Simulation summary

## CaLa2Te3 (P-3m1, no. 164), [0001]–[1-100] shear strain: +5.4%
r²SCAN results
lowest zone-center optical phonon frequency (negative if imaginary): 66.57 1/cm

## Ag3Cl4Cu (I-42m, no. 121), (100) in-plane biaxial strain of +2.4%
HSE06 results
lowest zone-center optical phonon frequency (negative if imaginary): 27.21 1/cm

## GaAl3As2Sb2 (Cm)
PET-OMAD-S (machine-learned potential) results
average volume per atom: 26 Å^3/atom

## Ru3Zn (Pmmm)
r²SCAN+SOC results
average volume per atom: 13 Å^3/atom

## MnO2Se2Sr2Zn (Cm, no. 8)
r²SCAN+rVV10 results
effective mass of electrons: 0.23 m_0

## LiBaAlSb2 (I-4m2)
LDA results
average volume per atom: 26 Å^3/atom

## CuRhScSi2 (F222, no. 22)
PBEsol results
density of states within about 0.4 eV of the Fermi energy: 0.573 states/eV per atom

## CuRhTi4 (Cmmm, no. 65)
MACE-MPA-0 (machine-learned potential) results
average volume per atom: 15 Å^3/atom

## AgInLaSr (F-43m, no. 216)
WC results
formation enthalpy: -0.4 eV/atom

## MgOY3 (Pm-3m, no. 221)
r²SCAN results
transverse sound velocity v_t of the polycrystalline aggregate: 3.405 km s⁻¹
Debye temperature derived from elastic moduli: 396.3 K

## LuS4Ta (C2/c, no. 15)
HSE12+SOC results
calculated energy gap: 1.4 eV

## ordered Ga0.25Al0.75P0.75Sb0.25 (Cm, no. 8), under uniaxial strain of -3% in the [010] direction
GFN1-xTB (tight binding) results
lowest zone-center optical phonon frequency (negative if imaginary): 20.03 1/cm

## BaN2V (P4/nmm, no. 129)
HISS results
density of states within about 0.2 eV of the Fermi energy: 0.512 states/eV per atom

## AuBaCd2Zn (I4mm, no. 107), cell parameters taken from BaMg2AuZn
r²SCAN results
electron-phonon resistivity at 300 K: 28 μΩ-cm

## Al6CoPd4Ru (I4/mmm, no. 139)
BEEF-vdW results
density of states within about 0.4 eV of the Fermi energy: 0.339 states/eV per atom
highest zone-center phonon frequency of the computed cell: 350.4 1/cm

## Y2ZnGa (Amm2)
r²SCAN-L results
density of states within about 0.2 eV of the Fermi energy: 0.953 states/eV per atom
mean magnitude of the group velocity on the Fermi surface: 2.783 10⁵ m/s